Crystal & Space group & Case & Method & Remark & Result \\
\hline
AlSe & R-3m & - & r²SCAN, over all directions & - & electron effective mass 0.45 m_0 \\
TbFe8Al4 & I4/mmm, #139 & (321) slab & DFT-r2SCAN & - & E$_{surf}$ 2.0 J m⁻² \\
CsGd$_{2}$CuS$_{4}$ & Cmcm & - & DFT-r2SCAN & - & shear modulus G 32 GPa; E 81 GPa \\
RaCu$_{2}$GeS$_{4}$ & P3$_{1}$21 & - & a calculation of effective masses (r²SCAN on HSE06's structure, without spin-orbit coupling) & - & splitting between the top two valence bands at the VBM 0.05 eV \\
clinopyroxene CaZnGe2O6 & C2/c & neutral O vacancy & DFT-r2SCAN & - & net magnetic moment of the vacancy supercell relative to the pristine supercell 0.00 μB \\
Fe6Sn23 & Fm-3m & - & DFT-r2SCAN & - & V/N 23 Å³ per atom \\
CuZn$_{4}$Sn$_{3}$P$_{16}$O$_{48}$ & P1 & - & DFT-r2SCAN & - & V/N 13 Å³ per atom \\
Ni2B & I4/mcm & (211) surface & RPBE & - & RPBE-calculated hydrogen adsorption energy ΔE_H* -0.42 eV \\
scheelite-type CaSeO$_{4}$ & - & - & optB86b-vdW & - & total magnetic moment per atom 0.0 μ_B/atom \\
Na$_{2}$UGeO$_{6}$ & P4$_{2}$/m & (1 1 2) surface & the study of adsorption in HSE06+D4 (starting from r²SCAN's structures) & - & CO adsorption energy (HSE06+D4) -0.28 eV \\
TlScS$_{2}$ & P6$_{3}$/mmc & - & DFT-r2SCAN & - & formation energy -1.6 eV per atom \\
Ba$_{2}$GdMoO$_{6}$ & I4/m & - & DFT-r2SCAN & - & V/N 15 Å³ per atom \\
CoSb3C8N8H20F24 & P1 & - & DFT-HSE06 & - & theoretical lowest direct bandgap 2.63 eV \\
Pd$_{4}$Au$_{3}$Zn & I4/mmm & - & DFT-r2SCAN & - & V/N 16 Å³ per atom \\
PbNdO & P4/nmm & - & vdW-DF-cx & 4f moments left out & total magnetic moment per atom 0.0 μ_B/atom \\
Mg3MoO6 & R-3 & - & r²SCAN+rVV10 & - & electron effective mass 3.33 m_0 \\
Ta$_{3}$O$_{6}$N & Cm & - & DFT-r2SCAN & - & theoretical lowest direct bandgap 2.87 eV \\
Sc2CuGe & P21/m & (011) surface & DFT-r2SCAN & - & vacuum work function 3.3 eV \\
Ti$_{4}$C$_{3}$ & C2/m & - & DFT-PBEsol & - & K$_{0}$ 206 GPa \\
YMgCo$_{2}$Ni$_{2}$ & Imm2 & (1 0 3) surface & DFT-r2SCAN & - & E$_{surf}$ 1.8 J m⁻² \\
Ca$_{3}$SiO$_{4}$Cl$_{2}$ & P2$_{1}$/c & - & DFT-r2SCAN & - & mass density 2.73 g/cm3; signed distance to the hull of all other phases (positive above) -15 meV per atom; cohesive energy 5.65 eV per atom \\
YAl3C3 & P63/mmc & - & DFT-r2SCAN & - & γ (most stable face and termination) 1.76 J m⁻²; work function of the most stable termination of the lowest-energy surface 2.59 eV \\
Nb2(PO4)3 & R-3c & - & r²SCAN+rVV10 & the magnetic order is undecided & total magnetic moment per atom 0.1 μ_B/atom \\
BaPd$_{2}$Zn$_{2}$ & Fddd & neutral v$_{\mathrm{Ba}}$ center & r²SCAN+rVV10 & - & net magnetic moment of the vacancy supercell relative to the pristine supercell 0.00 μB \\